Computed values

With HSE06-D3(BJ)//r2SCAN+rVV10 with a CCSD(T) cluster correction, we obtain for the etch step (*O)SiF3 + HF(g) + NH3(g) → *OH + NH3(g) + SiF4(g) (HF breaking the last Si-O back bond, with NH3 as the proton's relay; once the site has reacted with 2 HF) on α-quartz SiO2(10-10) with 7.6 vicinal silanols per nm² (1.31 nm² cell) (remark: not checked against measurements; a proton is already shared or passed in the adsorbed state) a simultaneous adsorption energy of both reactant molecules (below zero when bound) of -1.50 eV.